hydroxylated monoclinic ZrO₂ (1̄11) facet with 4.5 μ-OH groups per nm², surface O atom (bonded to Zr, and to Hf of the adsorbate; accepting an H bond from O; 0.4 Å above the adsorbate-free surface's top heavy atom) beside the adsorbed product of the step O-Hf(NMe2)3* + H2O → O-Hf(NMe2)2(OH)* + HNMe2 (earlier: Hf(NMe2)4 binds at O-H and loses NMe2 as HNMe2), surface coverage 0.75 nm⁻²; PBEsol ΔSCF on r2SCAN+rVV10 geometries (remark: its lab check passed, but had no case like this; the product may have lower forms); E_B(O 1s) (adsorbate-free surface E_vac = 0, calibrated to one experimental line): 534.75 eV; O 1s binding energy shift relative to the substrate peak: -0.08 eV
adsorbed Au monomer at a type-B step (triangular microfacet) on Re(0001); transition-state theory on RPBE with r2SCAN+rVV10's prefactor (remark: the same calculation in r2SCAN+rVV10 missed its lab check on barriers); Γ_hop per path for step descent at 25 °C: 2.4e+09 s⁻¹; Γ_hop per path for step descent at 100 °C: 7.5e+09 s⁻¹; Γ_hop per path for step descent at 250 °C: 2.7e+10 s⁻¹